First-principles data

Task: estimate the GGA-PBEsol result for β-Si3N4 in P63/m (+2.4% biaxial strain in the (0001) plane, other dimensions held).
Answer: average nearest-neighbor distance ⟨dNN⟩ 1.760 Å, shortest center-to-vertex distance in the Si coordination polyhedron 1.759 Å and d_max from Si to its first coordination shell 1.774 Å

Task: estimate the GGA-PBEsol result for FeCoNi in Imm2, orthorhombic (+1% [010] uniaxial strain, lateral dimensions fixed).
Answer: average nearest-neighbor distance ⟨dNN⟩ 2.445 Å, shortest center-to-vertex distance in the Fe coordination polyhedron 2.445 Å and d_max from Fe to its first coordination shell 2.494 Å

Q: What does GGA-PBEsol give for Hf2Zr5CN6 in Cm, monoclinic (+2.4% biaxial strain in (001), no Poisson relaxation)?
A: The average nearest-neighbor distance ⟨dNN⟩ is 2.281 Å, the shortest center-to-vertex distance in the Zr coordination polyhedron is 2.289 Å and the d_max from Zr to its first coordination shell is 2.382 Å.

Q: What does LDA give for a 2D form of Bi2AsSb3Se4Te5 (εxx = +2.4%, other strain components zero, x ∥ shortest lattice vector)?
A: The average nearest-neighbor distance ⟨dNN⟩ is 2.876 Å, the height difference Δz between the highest and lowest atoms is 6.998 Å, the shortest center-to-vertex distance in the Se coordination polyhedron is 2.755 Å and the d_max from Se to its first coordination shell is 3.058 Å.

Task: estimate the GGA-PBE result for RuNi2Si6 in P-3m1, trigonal (shear strain of +4.5% between the [11-20] and [1-100] directions).
Answer: average nearest-neighbor distance ⟨dNN⟩ 2.361 Å, shortest center-to-vertex distance in the Si coordination polyhedron 2.336 Å and d_max from Si to its first coordination shell 2.984 Å

Task: estimate the GGA-PBEsol result for a 2D form of Pt3TeS2Se3 (in-plane εxx = εyy = -2%).
Answer: average nearest-neighbor distance ⟨dNN⟩ 2.442 Å, height difference Δz between the highest and lowest atoms 2.891 Å, shortest center-to-vertex distance in the S coordination polyhedron 2.379 Å and d_max from S to its first coordination shell 2.379 Å

Task: estimate the GGA-PBE result for Pb2HfTiO6 in Pmm2 (+1.6% biaxial strain in the (001) plane, other dimensions held).
Answer: average nearest-neighbor distance ⟨dNN⟩ 2.064 Å, shortest center-to-vertex distance in the Pb coordination polyhedron 2.499 Å and d_max from Pb to its first coordination shell 2.977 Å

Task: estimate the r²SCAN result for GeSi2C2Sn in Imm2 (+1.5% biaxial strain in the (010) plane, other dimensions held).
Answer: average nearest-neighbor distance ⟨dNN⟩ 2.063 Å, shortest center-to-vertex distance in the Sn coordination polyhedron 2.429 Å and d_max from Sn to its first coordination shell 2.429 Å

Q: What does GGA-PBEsol give for Li2AuGe in F-43m (+1.6% uniaxial strain along [001], other dimensions held)?
A: The average nearest-neighbor distance ⟨dNN⟩ is 2.675 Å, the shortest center-to-vertex distance in the Au coordination polyhedron is 2.675 Å and the d_max from Au to its first coordination shell is 2.675 Å.

Q: What does GGA-PBE give for Ga3AlP2As2 in Amm2, orthorhombic (+2.4% [010] uniaxial strain, lateral dimensions fixed)?
A: The average nearest-neighbor distance ⟨dNN⟩ is 2.434 Å, the shortest center-to-vertex distance in the Al coordination polyhedron is 2.406 Å and the d_max from Al to its first coordination shell is 2.488 Å.

Q: What does PBE+D3(BJ) give for WMo2S6 in Cm, monoclinic (+1.5% [010] uniaxial strain, lateral dimensions fixed)?
A: The average nearest-neighbor distance ⟨dNN⟩ is 2.400 Å, the shortest center-to-vertex distance in the W coordination polyhedron is 2.397 Å and the d_max from W to its first coordination shell is 2.413 Å.

Q: What does GGA-PBEsol give for ScTaSbP in P-6m2, hexagonal (+2.4% [0001] uniaxial strain, lateral dimensions fixed)?
A: The average nearest-neighbor distance ⟨dNN⟩ is 2.625 Å, the shortest center-to-vertex distance in the Sc coordination polyhedron is 2.599 Å and the d_max from Sc to its first coordination shell is 2.603 Å.

Task: estimate the GGA-PBEsol result for SnGe in C2/m, monoclinic (+2.25% biaxial strain in (001), no Poisson relaxation).
Answer: average nearest-neighbor distance ⟨dNN⟩ 2.774 Å, shortest center-to-vertex distance in the Sn coordination polyhedron 2.900 Å and d_max from Sn to its first coordination shell 3.675 Å

Q: What does GGA-PBE give for In2GaAs3 in P3m1 (on the lattice of In2GaSb3)?
A: The average nearest-neighbor distance ⟨dNN⟩ is 2.770 Å and the average As-site bond length (4 nearest neighbors) is 2.817 Å.

Q: What does GGA-PBEsol give for a 2D form of ZrTiTe4 (in-plane εxx = εyy = +2.4%)?
A: The average nearest-neighbor distance ⟨dNN⟩ is 2.796 Å, the height difference Δz between the highest and lowest atoms is 3.509 Å, the shortest center-to-vertex distance in the Zr coordination polyhedron is 2.873 Å and the d_max from Zr to its first coordination shell is 2.874 Å.

Q: What does LDA give for GaAlN2 in P3m1, trigonal (shear strain of +4.5% between the [11-20] and [1-100] directions)?
A: The average nearest-neighbor distance ⟨dNN⟩ is 1.893 Å, the shortest center-to-vertex distance in the Al coordination polyhedron is 1.885 Å and the d_max from Al to its first coordination shell is 1.903 Å.

Q: What does GGA-PBEsol give for MgGeN2 in P3m1, trigonal (shear strain of +4.5% between the [1-100] and [0001] directions)?
A: The average nearest-neighbor distance ⟨dNN⟩ is 1.872 Å, the shortest center-to-vertex distance in the Mg coordination polyhedron is 1.981 Å and the d_max from Mg to its first coordination shell is 2.150 Å.

Task: estimate the GGA-PBEsol result for cubic perovskite ScLaO3 in Pm-3m, cubic (keeping the ScInO3 lattice).
Answer: average nearest-neighbor distance ⟨dNN⟩ 2.172 Å and average La-site bond length (12 nearest neighbors) 2.836 Å

Task: estimate the r²SCAN result for CoNiCuAl3 in Amm2 (+4.5% shear strain between [100] and [001]).
Answer: average nearest-neighbor distance ⟨dNN⟩ 2.423 Å, shortest center-to-vertex distance in the Ni coordination polyhedron 2.410 Å and d_max from Ni to its first coordination shell 2.568 Å

Task: estimate the GGA-PBE result for MgZnSi2O6 in R3, rhombohedral (keeping the MgZnGe2O6 lattice).
Answer: average nearest-neighbor distance ⟨dNN⟩ 1.894 Å and average Si-site bond length (6 nearest neighbors) 1.867 Å

Task: estimate the GGA-PBEsol result for MgCdSSe in Pmm2, orthorhombic (-3% biaxial strain in (001), no Poisson relaxation).
Answer: average nearest-neighbor distance ⟨dNN⟩ 2.452 Å, shortest center-to-vertex distance in the Se coordination polyhedron 2.503 Å and d_max from Se to its first coordination shell 2.570 Å

Task: estimate the GGA-PBE result for Pt4Ni2CuAgAl8 in Imm2, orthorhombic (+3% biaxial strain in (001), no Poisson relaxation).
Answer: average nearest-neighbor distance ⟨dNN⟩ 2.637 Å, shortest center-to-vertex distance in the Al coordination polyhedron 2.592 Å and d_max from Al to its first coordination shell 3.361 Å

Q: What does GGA-PBE give for AgAl5S8 in F-43m (on the lattice of AgAl5Se8)?
A: The average nearest-neighbor distance ⟨dNN⟩ is 2.473 Å and the average S-site bond length (4 nearest neighbors) is 2.574 Å.

Task: estimate the GGA-PBE result for GdSeS in P4/nmm, tetragonal (shear strain of +1.12% between the [100] and [001] directions).
Answer: average nearest-neighbor distance ⟨dNN⟩ 2.827 Å, shortest center-to-vertex distance in the S coordination polyhedron 2.826 Å and d_max from S to its first coordination shell 2.908 Å